Computed values

1. rosiaite-type O6PbSb2: PBEsol reciprocal of the direction-averaged inverse hole effective mass 0.675 m_e
2. ordered Sr0.5Ca0.5O in Pnma, #62: PBE reciprocal of the direction-averaged inverse hole effective mass 1.311 m_e
3. Ge2Sc2Te5 in P-3m1, #164, at 8 GPa: GLLB-SC reciprocal of the direction-averaged inverse hole effective mass 0.124 m_e
4. AgAsCl6CsRb in F-43m, #216, on the lattice of CsRbAgSbCl6: LDA reciprocal of the direction-averaged inverse hole effective mass 0.458 m_e
5. barium zirconium lead oxide (Ba2ZrPbO6) in P4/mmm, #123: PBE (remark: doubtful) reciprocal of the direction-averaged inverse hole effective mass 1.203 m_e
6. mercury zinc telluride (Hg2ZnTe3) in C2, #5: PBEsol (remark: doubtful: the gap is so narrow that the bands may be inverted) reciprocal of the direction-averaged inverse hole effective mass 0.413 m_e
7. F2HP in P2_12_12_1, #19, -2.25% biaxial strain in the (001) plane, other dimensions held: rev-vdW-DF2 (remark: doubtful) reciprocal of the direction-averaged inverse hole effective mass 1.356 m_e
8. scandium oxide (Sc2O3) in Ia-3, #206, on the lattice of In2O3: LDA reciprocal of the direction-averaged inverse hole effective mass 1.452 m_e
9. rock-salt BrRb in Fm-3m, #225: PBE reciprocal of the direction-averaged inverse hole effective mass 1.547 m_e
10. VSiO4 in I41md: revTPSS (remark: doubtful) reciprocal of the direction-averaged inverse hole effective mass 5.879 m_e
11. ordered Hf0.25Zr0.25Ti0.5O2 in C2/m, #12, -0.5% biaxial strain in the (100) plane: PBEsol reciprocal of the direction-averaged inverse hole effective mass 2.066 m_e, ΔE vs. the undeformed cell 0.621 meV/atom, average in-plane stress (tensile positive) -1.482 GPa
12. famatinite Ga0.75Al0.25As, +1% uniaxial strain along [100]: SCAN reciprocal of the direction-averaged inverse hole effective mass 0.136 m_e
13. lithium niobium oxide (Li7NbO6) in R3, #146, +2% biaxial strain in the (0001) plane, other dimensions held: PBE reciprocal of the direction-averaged inverse hole effective mass 1.232 m_e
14. ordered Na0.5Li0.5NbO3 in R3, #146: PBEsol reciprocal of the direction-averaged inverse hole effective mass 2.598 m_e
15. β-Si3N4 in P63/m: BLYP reciprocal of the direction-averaged inverse hole effective mass 1.087 m_e
16. ordered PbS0.5Se0.5 in Imma, #74: PBE (remark: doubtful: the gap is so narrow that the bands may be inverted) reciprocal of the direction-averaged inverse hole effective mass 0.092 m_e
17. chalcopyrite As2MgSi: PW91 reciprocal of the direction-averaged inverse hole effective mass 0.213 m_e
18. CuLi2NaSe4Ti in P-42m, #111, -3% biaxial strain in the (001) plane: GLLB-SC (remark: doubtful) reciprocal of the direction-averaged inverse hole effective mass 1.386 m_e
19. barium strontium titanium oxide (Ba2SrTi3O9) in Cm, #8, +1% biaxial strain in the (001) plane: r2SCAN (remark: doubtful) reciprocal of the direction-averaged inverse hole effective mass 1.288 m_e
20. ordered Se1.5S5.5As in P-1, #2, -1.6% uniaxial strain along [001]: PBE+D3(BJ) reciprocal of the direction-averaged inverse hole effective mass 1.096 m_e, ΔE vs. the undeformed cell 0.701 meV/atom, uniaxial tensile stress (negative in compression) -0.578 GPa
21. Mg3CdGe2Si2N8 in P1: PBEsol reciprocal of the direction-averaged inverse hole effective mass 1.161 m_e
22. cubic BaO3Ti in Pm-3m, #221, at 1.5 GPa: PBEsol (remark: doubtful) reciprocal of the direction-averaged inverse hole effective mass 1.094 m_e
23. Ge2SSe, sheet, +2.4% biaxial strain in its plane: revTPSS reciprocal of the direction-averaged inverse hole effective mass 0.492 m_e
24. N2O3Ti3 in Cm, #8: PBE (remark: doubtful) reciprocal of the direction-averaged inverse hole effective mass 1.025 m_e